Q: What does DFT (r2SCAN) give for Tl2PbTeBr2 (P3m1)?
A: The formation energy is -0.80 eV per atom.

Q: What does DFT-PBE give for Pd3B (Pnma)?
A: The formation energy is -0.26 eV per atom.

Q: What does DFT (r2SCAN) give for La2Fe5Ni12 (R-3m)?
A: The formation energy is -0.15 eV per atom.

Task: estimate the DFT (r2SCAN) result for NbCo4Pt3 (P-4m2).
Answer: formation energy -0.26 eV per atom

Task: estimate the HSEsol result for K3P7 (R3m).
Answer: formation energy -0.34 eV per atom

Q: What does r2SCAN+D4 give for PtS2Cl6 (P-1)?
A: The formation energy is -0.44 eV per atom.

In experiments on SbF3 (Ama2), the formation enthalpy is -210.6 kcal/mol, or -2.283 eV/atom.
Q: What does r2SCAN+D4 give for SbF3 (Pnma)?
A: The formation energy is -2.49 eV per atom.

Task: estimate the DFT-PBE result for RhPd8As (C2/m).
Answer: formation energy -0.12 eV per atom

Q: What does DFT (r2SCAN) give for KTiTe2 (P-6m2)?
A: The formation energy is -0.98 eV per atom.

Q: What does DFT (r2SCAN) give for RhNbO4 (C2/m) (no spin)?
A: The formation energy is -2.04 eV per atom.

Q: What does DFT (r2SCAN) give for LiTlSe2 (P-4m2)?
A: The formation energy is -0.74 eV per atom.

Q: What does rev-vdW-DF2 give for LiSn2As2 (R-3m)?
A: The formation energy is -0.23 eV per atom.

Q: What does DFT (r2SCAN) give for Th3Pd5-type Er3Si5?
A: The formation energy is -0.69 eV per atom.

Q: What does DFT-PBE give for LaOsBr (P-3m1)?
A: The formation energy is -1.01 eV per atom.

Experimentally, NbO2 (I41/a) has a formation enthalpy of -796.6 kJ/mol (298 K).
Task: estimate the r2SCAN+rVV10 result for NbO2 (P21/c) (no spin).
Answer: formation energy -2.79 eV per atom

Task: estimate the r2SCAN+rVV10 result for ZnICl (Pmm2).
Answer: formation energy -1.01 eV per atom